Computed values

## t-HfO2(100) surface, thickness t = 5.3 Å
PBEsol results
surface energy γ: 1.91 J/m^2

## AgCuS (space group Pnma), P_S, 12.5% P substitution
PBEsol results
calculated HOMO-LUMO gap: 0.000 eV